First-principles data

Sc$_6$NiCu (I4/mmm, tetragonal) | r2SCAN | states at the Fermi level per eV per atom of its element (Sc 3d): 0.69 | states at the Fermi level per eV per atom of its element (Ni 3d): 0.42 | states at the Fermi level per eV per atom of its element (Cu 3d): 0.12
Sc2Mg3Zn3 (Pm) | r2SCAN | states at the Fermi level per eV per atom of its element (Sc 3d): 1.02 | states at the Fermi level per eV per atom of its element (Zn 3d): 0.008
Ba$_{16}$Rh$_3$Au$_5$ (Cm, monoclinic) | r2SCAN | states at the Fermi level per eV per atom of its element (Ba 5d): 0.63 | states at the Fermi level per eV per atom of its element (Rh 4d): 0.086 | states at the Fermi level per eV per atom of its element (Au 5d): 0.016
Ca$_9$Ge$_3$N$_2$ (P$\bar{3}$m1, trigonal) | r2SCAN | states at the Fermi level per eV per atom of its element (Ca 3d): 0.23 | states at the Fermi level per eV per atom of its element (Ge 4s): 0.005 | states at the Fermi level per eV per atom of its element (Ge 4p): 1.27 | states at the Fermi level per eV per atom of its element (N 2p): 0.049